DFT results

When a silicon-for-gallium substitution (next to 1 P and 3 Sb) in Ga4Al2P3Sb3 (space group Pm) (1 in 8) is calculated with PET-MAD-S 1.6 (machine-learned potential), the substitution energy is 0.7 eV.

When A15 Nb3Pb (space group Pm-3n) is calculated with PBEsol, the density of states within about 0.4 eV of the Fermi level is 1.165 states/eV per atom.

When a (100) slab of KAg2PSe4 (space group I-42m) (13.7 Å film) is calculated with HSE06, the ionization energy is 5.2 eV.

When the (001) surface of HfTi2Sb (space group Cmcm) (3.9 Å film) is calculated with MS-PBEl, the calculated band gap is 0.0 eV.

We ran WC on a silicon-for-gallium substitution (site 3 of 4) in In3Ga4PAs6 (space group Cm) (1 in 12) (remark: doubtful: it includes the strain energy of another functional's geometry) and found that its substitution energy is 1.2 eV.

When Mo2Ta3NbAl2C6 (space group Pm) is calculated with BEEF-vdW, the density of states within about 0.4 eV of the Fermi level is 0.377 states/eV per atom.

We ran MACE-MPA-0 (machine-learned potential) on TiTaW2 (space group F-43m) and found that its longitudinal speed of sound in a polycrystal is 4.650 km/s, its transverse speed of sound in a polycrystal is 2.168 km/s and its elastic Debye temperature is 284.7 K.

We ran HSE12 on a (0001) slab of Mg2Ga intermetallic (space group P6_3/mmc) (21.6 Å film) and found that its calculated band gap is 0.0 eV.